First-principles data

compound  space group  system  theory  remark  result
MnAs$_2$F$_{12}$  P$\bar{1}$  two-dimensional (2D) nanosheet, 2-layer slab  r²SCAN  -  ionization potential (IP) 8.6 eV
Nb4InSiC2  P-6m2  neutral Si antisite on the In site (Si(In)), relative to the pure elements, supercell of 32 atoms  SevenNet-l3i5 (machine-learned potential)  -  E$_{form}$ -0.2 eV
Cs$_2$LiMnO$_4$  Cmc2$_1$  Fe at the Mn position (FeMn), 1/4 substitution  r²SCAN  -  M$_{tot}$ per cell 9 μB; maximum site-projected spin moment 2.183 μB
Ba$_2$AuO$_2$Cl  R$\bar{3}$m  neutral O vacancy (VO), 42-atom supercell, elemental reference states  MACE-MPA-0 (machine-learned potential)  -  E$_{form}$ 3.4 eV
Ir3RhCo4Al8  P4/mmm  -  PBEsol  -  mean atomic volume 12 Å³/atom
Co3PdNi3  I4mm  (100) surface, 5.0 Å film  WC  -  net spin moment 1.1 μB/atom
PtPdSe4  C2/m  -  OFR2  -  density of states within about 0.4 eV of the Fermi energy 0.223 states/eV per atom
RuSeTe  P213  neutral Ru-on-Te antisite, 24-atom cell  PBEsol  doubtful  calculated largest eigenvalue gap in the neighborhood of the Fermi level 0.220 eV